[DFT (PBE)] B32 LiAl, (001) biaxial strain, ε_∥ = +2%, ε_⊥ = 0: resistivity times mean free path, ρλ (in the basal plane) = 30.13 10⁻¹⁶ Ω m², resistivity times mean free path, ρλ (along c) = 38.66 10⁻¹⁶ Ω m², energy relative to the unstrained cell = 3.879 meV/atom, mean in-plane stress, positive in tension = 1.894 GPa
[r2SCAN meta-GGA] hcp Y, pressure: 1.5 GPa: resistivity times mean free path, ρλ (in the basal plane) = 15.95 10⁻¹⁶ Ω m², resistivity times mean free path, ρλ (along c) = 6.242 10⁻¹⁶ Ω m²
[DFT (PBEsol)] AuGa2 in Fm-3m, #225, uniaxial [001] strain of -1.5%: resistivity times mean free path, ρλ (in the basal plane) = 10.05 10⁻¹⁶ Ω m², resistivity times mean free path, ρλ (along c) = 10.65 10⁻¹⁶ Ω m², energy relative to the unstrained cell = 0.608 meV/atom, uniaxial stress, positive in tension = -0.793 GPa
[DFT-LDA] hcp Ag, pressure: 3 GPa: resistivity times mean free path, ρλ (in the basal plane) = 7.660 10⁻¹⁶ Ω m², resistivity times mean free path, ρλ (along c) = 8.355 10⁻¹⁶ Ω m²
[DFT (PBE)] Al, biaxial ε_∥ = +0.75%, (001) plane: resistivity times mean free path, ρλ (in the basal plane) = 4.915 10⁻¹⁶ Ω m², resistivity times mean free path, ρλ (along c) = 5.071 10⁻¹⁶ Ω m²
[r2SCAN meta-GGA] RuRh in R-3m, #166: resistivity times mean free path, ρλ (in the basal plane) = 3.801 10⁻¹⁶ Ω m², resistivity times mean free path, ρλ (along c) = 4.798 10⁻¹⁶ Ω m²
[DFT (PBEsol)] MoAl2 in P4/mmm: resistivity times mean free path, ρλ (in the basal plane) = 14.93 10⁻¹⁶ Ω m², resistivity times mean free path, ρλ (along c) = 16.55 10⁻¹⁶ Ω m²
[AM05] In in I4/mmm, #139, (001) biaxial strain, ε_∥ = +1.5%, ε_⊥ = 0: resistivity times mean free path, ρλ (in the basal plane) = 7.181 10⁻¹⁶ Ω m², resistivity times mean free path, ρλ (along c) = 7.686 10⁻¹⁶ Ω m², energy relative to the unstrained cell = 2.976 meV/atom, mean in-plane stress, positive in tension = 1.224 GPa
[r2SCAN meta-GGA] γ-TiAl in P4/mmm: resistivity times mean free path, ρλ (in the basal plane) = 8.545 10⁻¹⁶ Ω m², resistivity times mean free path, ρλ (along c) = 10.81 10⁻¹⁶ Ω m²
[r2SCAN meta-GGA] D022 NbPd3 in I4/mmm, #139: resistivity times mean free path, ρλ (in the basal plane) = 11.68 10⁻¹⁶ Ω m², resistivity times mean free path, ρλ (along c) = 19.77 10⁻¹⁶ Ω m²
[DFT (PBE)] NiRhAl in P3m1, #156: resistivity times mean free path, ρλ (in the basal plane) = 7.357 10⁻¹⁶ Ω m², resistivity times mean free path, ρλ (along c) = 18.15 10⁻¹⁶ Ω m²
[DFT (PBEsol)] TaVMoP3 in P3m1, #156: resistivity times mean free path, ρλ (in the basal plane) = 15.30 10⁻¹⁶ Ω m², resistivity times mean free path, ρλ (along c) = 22.97 10⁻¹⁶ Ω m², Poisson's ratio (Hill average) = 0.237, longitudinal speed of sound in a polycrystal = 6.917 km/s, transverse speed of sound in a polycrystal = 4.061 km/s, elastic Debye temperature = 553.6 K
[PBE+D3(BJ)] α-Ca, biaxial ε_∥ = -3%, (001) plane: resistivity times mean free path, ρλ (in the basal plane) = 12.54 10⁻¹⁶ Ω m², resistivity times mean free path, ρλ (along c) = 12.25 10⁻¹⁶ Ω m², energy relative to the unstrained cell = 4.969 meV/atom, mean in-plane stress, positive in tension = -0.699 GPa
[DFT (PBEsol)] D022-TiGa3 in I4/mmm, #139: resistivity times mean free path, ρλ (in the basal plane) = 13.82 10⁻¹⁶ Ω m², resistivity times mean free path, ρλ (along c) = 15.16 10⁻¹⁶ Ω m²
[AM05] AlC2 in P6/mmm, on the lattice of AlB2: resistivity times mean free path, ρλ (in the basal plane) = 3.105 10⁻¹⁶ Ω m², resistivity times mean free path, ρλ (along c) = 7.056 10⁻¹⁶ Ω m²
[r2SCAN meta-GGA] D022 TiAl3 in I4/mmm: resistivity times mean free path, ρλ (in the basal plane) = 13.95 10⁻¹⁶ Ω m², resistivity times mean free path, ρλ (along c) = 15.22 10⁻¹⁶ Ω m²
[optB86b-vdW] Os in P63/mmc: resistivity times mean free path, ρλ (in the basal plane) = 6.402 10⁻¹⁶ Ω m², resistivity times mean free path, ρλ (along c) = 4.326 10⁻¹⁶ Ω m²
[r2SCAN meta-GGA] NiAl in R-3m, #166: resistivity times mean free path, ρλ (in the basal plane) = 11.14 10⁻¹⁶ Ω m², resistivity times mean free path, ρλ (along c) = 6.818 10⁻¹⁶ Ω m²
[RPBE] Cu in Fm-3m, +0.8% biaxial strain in the (001) plane: resistivity times mean free path, ρλ (in the basal plane) = 6.924 10⁻¹⁶ Ω m², resistivity times mean free path, ρλ (along c) = 6.975 10⁻¹⁶ Ω m², energy relative to the unstrained cell = 0.323 meV/atom, mean in-plane stress, positive in tension = 0.670 GPa
[DFT (PBEsol)] L12 Pt3In in Pm-3m, #221, biaxial ε_∥ = -1.5%, (001) plane: resistivity times mean free path, ρλ (in the basal plane) = 9.067 10⁻¹⁶ Ω m², resistivity times mean free path, ρλ (along c) = 10.17 10⁻¹⁶ Ω m², energy relative to the unstrained cell = 6.401 meV/atom, mean in-plane stress, positive in tension = -4.379 GPa
[DFT (PBEsol)] WMoGe2Si2 in P4mm: resistivity times mean free path, ρλ (in the basal plane) = 55.70 10⁻¹⁶ Ω m², resistivity times mean free path, ρλ (along c) = 37.55 10⁻¹⁶ Ω m², Poisson's ratio (Hill average) = 0.176, longitudinal speed of sound in a polycrystal = 6.747 km/s, transverse speed of sound in a polycrystal = 4.231 km/s, elastic Debye temperature = 574.5 K
[r2SCAN meta-GGA] Mo2SbP in P-6m2, #187, keeping the Mo2AsP lattice: resistivity times mean free path, ρλ (in the basal plane) = 12.63 10⁻¹⁶ Ω m², resistivity times mean free path, ρλ (along c) = 7.877 10⁻¹⁶ Ω m²
[r2SCAN meta-GGA] LiPd in P-6m2, #187: resistivity times mean free path, ρλ (in the basal plane) = 9.263 10⁻¹⁶ Ω m², resistivity times mean free path, ρλ (along c) = 34.97 10⁻¹⁶ Ω m²
[DFT (PBEsol)] TaNbB2 in P-6m2, #187: resistivity times mean free path, ρλ (in the basal plane) = 55.12 10⁻¹⁶ Ω m², resistivity times mean free path, ρλ (along c) = 24.61 10⁻¹⁶ Ω m²
[DFT (PBEsol)] Hf2CuAl in P4/mmm, #123: resistivity times mean free path, ρλ (in the basal plane) = 9.946 10⁻¹⁶ Ω m², Poisson's ratio (Hill average) = 0.306, longitudinal speed of sound in a polycrystal = 4.312 km/s, transverse speed of sound in a polycrystal = 2.279 km/s, elastic Debye temperature = 294.1 K
[DFT (PBEsol)] Hf2TaC3 in P-3m1, #164: resistivity times mean free path, ρλ (in the basal plane) = 13.31 10⁻¹⁶ Ω m², resistivity times mean free path, ρλ (along c) = 13.27 10⁻¹⁶ Ω m², Poisson's ratio (Hill average) = 0.196, longitudinal speed of sound in a polycrystal = 6.467 km/s, transverse speed of sound in a polycrystal = 3.976 km/s, elastic Debye temperature = 574.6 K
[DFT (PBEsol)] TaRuCN in P3m1: resistivity times mean free path, ρλ (in the basal plane) = 16.17 10⁻¹⁶ Ω m², resistivity times mean free path, ρλ (along c) = 7.258 10⁻¹⁶ Ω m²
[r2SCAN meta-GGA] B2 LuAu in Pm-3m, +3% biaxial strain in the (001) plane, other dimensions held: resistivity times mean free path, ρλ (in the basal plane) = 11.13 10⁻¹⁶ Ω m², resistivity times mean free path, ρλ (along c) = 11.97 10⁻¹⁶ Ω m², mean in-plane stress, positive in tension = 6.143 GPa
[r2SCAN meta-GGA] NbAlN2 in P3m1, #156, keeping the WAlN2 lattice: resistivity times mean free path, ρλ (in the basal plane) = 22.01 10⁻¹⁶ Ω m², resistivity times mean free path, ρλ (along c) = 16.02 10⁻¹⁶ Ω m²
[r2SCAN meta-GGA] Ti2NbC2N in I4mm, #107: resistivity times mean free path, ρλ (in the basal plane) = 8.461 10⁻¹⁶ Ω m², resistivity times mean free path, ρλ (along c) = 11.38 10⁻¹⁶ Ω m², Poisson's ratio (Hill average) = 0.209, longitudinal speed of sound in a polycrystal = 9.655 km/s, transverse speed of sound in a polycrystal = 5.856 km/s, elastic Debye temperature = 884.2 K
[r2SCAN meta-GGA] L12 PtCu3, uniaxial [001] strain of +2.4%: resistivity times mean free path, ρλ (in the basal plane) = 8.768 10⁻¹⁶ Ω m², resistivity times mean free path, ρλ (along c) = 9.051 10⁻¹⁶ Ω m², energy relative to the unstrained cell = 2.243 meV/atom, uniaxial stress, positive in tension = 2.525 GPa
[DFT (PBEsol)] YGa2 in P6/mmm, +1.2% biaxial strain in the (0001) plane: resistivity times mean free path, ρλ (in the basal plane) = 13.02 10⁻¹⁶ Ω m², resistivity times mean free path, ρλ (along c) = 18.98 10⁻¹⁶ Ω m², mean in-plane stress, positive in tension = 2.275 GPa